| compound | symmetry | functional | result | expt. |
|---|---|---|---|---|
| ScRhPdPt | Pmmm | r²SCAN | avg. Bader charge (Sc) 1.66 e; avg. Bader charge (Rh) -0.42 e; avg. Bader charge (Pd) -0.40 e; avg. Bader charge (Pt) -0.84 e | - |
| ScCrO4 | Fddd, orthorhombic | HSE | calculated smallest valence-to-conduction band separation at the same k-point 1.54 eV | - |
| In3SbSe6 | P2_1/m, monoclinic | r²SCAN+rVV10 | In–Se nearest-neighbor distance 2.64 Å; Sb–Se nearest-neighbor distance 2.69 Å | - |
| Tl3Hg2ZnF9 | P-3m1 | HSE | calculated smallest valence-to-conduction band separation at the same k-point 4.27 eV; bandgap calculated with spin–orbit coupling (SOC) 4.13 eV; calculated minimum direct band gap with spin-orbit coupling 4.16 eV | - |
| TiMnPd4 | C2/m, monoclinic | r²SCAN | net magnetization 0.00 μB per atom | - |
| RbLiSbCl6 | P312, trigonal | r²SCAN+rVV10 | formation energy relative to the convex hull 79 meV/atom; energy of cohesion 2.97 eV/atom; D_calc 2.64 g/cc; DFT+SOC formation energy -1.509 eV/atom | - |
| ScMn2Pd8 | C2/m, monoclinic | r²SCAN | Mn quadrupolar coupling magnitude 11.5 MHz; highest Mn NQR frequency 3.39 MHz | - |
| Ca2GaVO6 | P2_1/c, monoclinic | r²SCAN | Ga quadrupolar coupling magnitude 2.08 MHz; highest Ga NQR frequency 1.07 MHz; EFG tensor eigenvalue V_zz for V -0.48 ×10²¹ V/m²; electric field gradient asymmetry η at the vanadium nucleus 0.59; V quadrupolar coupling magnitude 0.603 MHz; highest V NQR frequency 0.125 MHz | - |
| Tl3BiSn2Te6 | C2/m, monoclinic | r²SCAN+rVV10 | average volume per atom 33.0 A^3/atom | - |
| Bi2(AsO5)(OH) | Cm, monoclinic | r²SCAN | valence-band separation E_v1 − E_v2 0.15 eV | - |
| Sc2N | P63mc | r²SCAN | average volume per atom 16.1 A^3/atom | - |
| RbK2As | Fm-3m, cubic | r²SCAN+rVV10 shifted to the HSE06 gap | absorption coefficient at 589 nm from direct transitions 6.4 per μm; ideal solar cell efficiency for a 0.5 μm thick absorber with direct absorption only 30.6 % | - |
| Ta4V2C3As3 | C2/c | r²SCAN | barycentre of the filled part of the As 4s band referenced to the Fermi energy -12.18 eV; As 4p electron count per atom (filled states) 3.7; barycentre of the filled part of the As 4p band referenced to the Fermi energy -4.33 eV | - |
| clinopyroxene ZnSiO3 | - | r²SCAN | effective mass of electrons 0.43 m0 | - |
| Fr2RbScAt6 | Fm-3m, cubic | r²SCAN+rVV10 | EFG tensor eigenvalue V_zz for Fr 0.00 ×10²¹ V/m²; EFG tensor eigenvalue V_zz for Rb 0.00 ×10²¹ V/m²; EFG tensor eigenvalue V_zz for Sc 0.00 ×10²¹ V/m²; EFG tensor eigenvalue V_zz for At 36.3 ×10²¹ V/m²; electric field gradient asymmetry η at the astatine nucleus 0.00 | - |
| C8H12O2 | P2_1, monoclinic | r²SCAN+rVV10 | B/G ratio 2.13; P-wave velocity V_P 3.98 km s⁻¹; transverse sound velocity 2.14 km s⁻¹; Debye sound velocity v_D 2.39 km s⁻¹; Debye temperature 356 K; amorphous limit of the lattice thermal conductivity 1.1 W/mK | - |
| V12AuAl3 | Pmmm | r²SCAN | vanadium 3d density of states at the Fermi energy per eV per vanadium atom 1.25; gold 5d density of states at the Fermi energy per eV per gold atom 0.16; aluminum 3p density of states at the Fermi energy per eV per aluminum atom 0.28 | - |
| HgInPSe | R3m, rhombohedral | r²SCAN+rVV10 | average atomic basin volume of mercury from Bader analysis 26.6 Å^3; average atomic basin volume of indium from Bader analysis 21.7 Å^3; average atomic basin volume of phosphorus from Bader analysis 28.5 Å^3; average atomic basin volume of selenium from Bader analysis 31.2 Å^3 | - |
| BaMg4In | Cmcm, orthorhombic | r²SCAN | unscreened free-electron (Drude) plasma energy 3.43 eV; smallest principal value of unscreened ħω_p 2.85 eV; lowest plasmon energy ħω_pl 10.03 eV; plasmonic quality factor −ε_1/ε_2 at 633 nm 0.23; percentage of solar radiation absorbed by an opaque slab 36 %; daylight transmission at 10 nm thickness 21 % | - |
| Pd12Ga3Sn | P4/mmm | r²SCAN | Im ε_inter at ħω = 0.5 eV 36; Im ε_inter at ħω = 0.75 eV 23; Im ε_inter at ħω = 1 eV 22; Im ε_inter at ħω = 1.25 eV 30; Im ε_inter at ħω = 1.5 eV 35; Im ε_inter at ħω = 2 eV 33 | - |
| Al2S3 | C2/m, monoclinic | r²SCAN | formation energy relative to the convex hull 54 meV/atom; energy of cohesion 4.40 eV/atom; D_calc 2.77 g/cc | Al2S3 (P61): cohesive energy 4.59 eV per atom (heats of formation); Al2S3 (hexagonal, P63mc): density 2.37 g/cm³ |
| Mg2RhSn | P63/mmc | r²SCAN | Fermi-level DOS including spin-orbit effects 0.33 per eV per atom | - |
| Ta2Pd9Zn | P4/mmm, tetragonal | r²SCAN | Im ε_inter at ħω = 3 eV 22; Im ε_inter at ħω = 5 eV 7.2 | - |
| YRhPO | P4/nmm | r²SCAN | bulk modulus B 104 GPa | - |
| HfMoC2 | R3m, rhombohedral | r²SCAN | L* 79; a* value -2; color parameter b* 7; C* 8 | - |
| Cs2GaF5 | P4/mmm | HSE | calculated smallest valence-to-conduction band separation at the same k-point 7.86 eV; bandgap calculated with spin–orbit coupling (SOC) 7.68 eV | - |
| Pb3P2S8 | P2_13, cubic | r²SCAN+rVV10 | avg. Bader charge (Pb) 1.17 e; avg. Bader charge (P) 1.54 e; avg. Bader charge (S) -0.82 e | - |
| La3NiCu3 | Imm2, orthorhombic | r²SCAN | average volume per atom 22.9 A^3/atom | - |
| Sr2MgIn4Ga3 | P-4m2, tetragonal | r²SCAN | average atomic basin volume of strontium from Bader analysis 21.3 Å^3; average atomic basin volume of magnesium from Bader analysis 8.5 Å^3; average atomic basin volume of indium from Bader analysis 31.5 Å^3; average atomic basin volume of gallium from Bader analysis 25.6 Å^3 | - |
| MnPd6In5 | Cmmm | r²SCAN | net magnetization 0.37 μB per atom | - |
| Mg6PdGa | I4/mmm, tetragonal | r²SCAN | product of resistivity and electron mean free path along the least favourable axis 16.1 ×10⁻¹⁶ Ω m² | - |
| TaS4At | P-1 | r²SCAN+rVV10 | E_form -0.60 eV/atom | - |